Compound  System  Functional  Remark  Distance between Cr and its 4 nearest P neighbours [Å]
cubic boron monophosphide  Cr-on-B substitution, neutral defect with 3 unpaired electrons  hybrid DFT (HSE06)  rough, as its electronic state depends on the k-points  2.20